{"compound": "SrAl4O7 (strontium dialuminate)", "space_group": "C2/c, no. 15", "system": "Nb substitutional on Sr, 1 in 4", "experiment": "SrAl4O7 (C2/c): optical gap 5.11 eV (powder, doped with 15% Dy3+, combustion synthesis, UV absorption)", "method": "PBEsol0", "calculated widest gap near the Fermi level [eV]": 3.530, "calculated gap between filled and empty levels [eV]": 2.670, "net spin moment of the cell [μB]": 3, "largest spin moment on one atom [μB]": 1.739}
{"compound": "Ga2Te5 (digallium pentatelluride)", "space_group": "I4/m, no. 87", "system": "Ge substitutional on Te (4-fold site), 1 in 20", "method": "DFT (PBEsol)", "substitution energy [eV]": 0.44}
{"compound": "SrAu2ZnSn", "space_group": "I-4m2", "system": "(100) surface, 11.0 Å film", "method": "DFT (PBEsol)", "calculated band gap [eV]": 0.00}
{"compound": "Pd6Ag2B", "space_group": "Fm-3m", "system": "(111) surface, 9.3 Å film", "method": "r2SCAN+SOC", "work function [eV]": 4.81}
{"compound": "CsFe2Se3(110) surface", "space_group": "Cmcm, no. 63", "system": "22.1 Å film", "method": "HSE06 hybrid DFT", "remark": "doubtful: it includes the strain energy of another functional's geometry", "surface energy [J/m2]": 0.03}
{"compound": "ordered AlP0.5As0.5", "space_group": "P-4m2, no. 115", "system": "Te substitutional on As, 12.5% Te", "method": "DFT-LDA", "calculated widest gap near the Fermi level [eV]": 1.247, "calculated gap between filled and empty levels [eV]": 0.000}
{"compound": "TiNiAs", "space_group": "Pnma, no. 62", "method": "DFT (PBEsol)", "volume [Å³/atom]": 13.4}
{"compound": "Y3Sc2InN6", "space_group": "C2/m, no. 12", "method": "PET-OMat-S (machine-learned potential)", "remark": "without LO-TO splitting", "top optical phonon [cm-1]": 572}
{"compound": "BeZnSi2As4", "space_group": "I-4", "method": "PET-MAD-S 1.6 (machine-learned potential)", "bulk modulus [GPa]": 74}
{"compound": "Y2ScCu3(101) surface", "space_group": "P4/mmm, no. 123", "system": "15.9 Å film", "method": "HSE06 hybrid DFT", "work function [eV]": 3.34}
{"compound": "LaZrSi", "space_group": "P4/nmm", "system": "(100) surface, 10.6 Å film", "method": "AM05", "remark": "doubtful: it includes the strain energy of another functional's geometry", "surface energy [J/m2]": 1.41}
{"compound": "hexagonal yttrium disilicide", "experiment": "YSi2 (phase not stated): band gap 0 eV (metallic, no gap)", "method": "HSE06 hybrid DFT", "calculated band gap [eV]": 0.00}
{"compound": "YAgS2(001) surface", "space_group": "P-421m, no. 113", "system": "4.1 Å film", "method": "SevenNet-0 (machine-learned potential)", "surface energy [J/m2]": 0.34}
{"compound": "beta-Ti3Au", "space_group": "Pm-3n", "system": "Ru substituting for Ti, 1 in 24", "method": "r2SCAN+rVV10", "density of states within about 0.4 eV of the Fermi level [states/eV per atom]": 0.896}
{"compound": "Mn2Fe7Co", "space_group": "P1, no. 1", "method": "MEAM (force field)", "bulk modulus [GPa]": 170}
{"compound": "CaFe2SiP", "space_group": "I4mm, no. 107", "method": "DFT (PBEsol)", "lattice constant a [Å]": 3.852, "lattice constant c [Å]": 9.582, "density [g/cm³]": 4.925, "mean distance to the nearest neighbour [Å]": 2.363, "shortest distance between two atoms [Å]": 2.186}
{"compound": "CaRh6As4", "space_group": "P-6m2, no. 187", "system": "Sn substitutional on As (9-fold site), 1 in 12", "method": "HSE06 hybrid DFT", "density of states within about 0.4 eV of the Fermi level [states/eV per atom]": 0.353}
{"compound": "Y5RuAg4", "space_group": "P4/mmm, no. 123", "method": "MACE-MPA-0 (machine-learned potential)", "lowest optical phonon at the zone centre (negative if imaginary) [cm⁻¹]": 39.57}
{"compound": "CoFe(110) surface", "space_group": "Pm-3m, no. 221", "system": "5.9 Å film", "method": "DFT-LDA", "net moment [μB/atom]": 2.18}
{"compound": "La3Al2I2", "space_group": "P-1, no. 2", "system": "neutral missing Al atom (9-fold site), 28-atom cell", "method": "HSE06 hybrid DFT", "density of states within about 0.4 eV of the Fermi level [states/eV per atom]": 0.566}
{"compound": "Zr3Ta2Ge3", "space_group": "P63/mcm, no. 193", "system": "Nb substitutional on Zr, 1 in 12", "method": "HSE06 hybrid DFT", "density of states within about 0.4 eV of the Fermi level [states/eV per atom]": 0.439}
{"compound": "CeIrGe3", "space_group": "I4mm", "system": "(100) surface, 4.4 Å film", "method": "r2SCAN meta-GGA", "remark": "doubtful: it includes the strain energy of another functional's geometry", "surface energy [J/m2]": 1.08}
{"compound": "In2GaAl2As5", "space_group": "I-4m2, no. 119", "system": "Hg substitutional on Al, 1 in 6", "method": "HSE06 hybrid DFT", "substitution energy [eV]": 2.21}
{"compound": "WPt2Ni", "space_group": "I4/mmm, no. 139", "method": "EAM (force field)", "remark": "without LO-TO splitting", "top optical phonon [cm-1]": 205}
{"compound": "La2Pt2Pd4B", "space_group": "I4/mmm", "system": "neutral La interstitial, 36-atom cell, from the pure elements", "method": "DFT (PBEsol)", "defect formation energy [eV]": 3.79}
{"compound": "SrGaP(001) surface", "space_group": "Pnma, no. 62", "system": "8.7 Å film", "method": "SevenNet-l3i5 (machine-learned potential)", "surface energy [J/m2]": 0.56}
{"compound": "Pb2SnS2Se", "space_group": "Pm, no. 6", "system": "P substitutional on S (site 4 of 4), 1 in 8", "method": "r2SCAN+SOC", "substitution energy [eV]": 1.54}
{"compound": "SrNiSi3", "space_group": "I4mm, no. 107", "method": "r2SCAN meta-GGA", "density of states within about 0.2 eV of the Fermi level [states/eV per atom]": 0.302}
{"compound": "CsClF2", "space_group": "C2/m, no. 12", "method": "DFT (PBEsol)", "energy of formation [eV/atom]": -1.76}
{"compound": "MgPtPd4(100) surface", "space_group": "Cmmm, no. 65", "system": "5.9 Å film", "method": "r2SCAN+SOC", "work function [eV]": 4.79}
{"compound": "Co3Cu2(10-11) surface", "space_group": "R-3m, no. 166", "system": "8.5 Å film", "method": "DFT (PBEsol)", "work function [eV]": 4.63}
{"compound": "TiTa2W5", "space_group": "I4/mmm, no. 139", "system": "Mn substitutional on Ti, 1 in 4", "method": "MACE-MPA-0 (machine-learned potential)", "substitution energy [eV]": 0.59}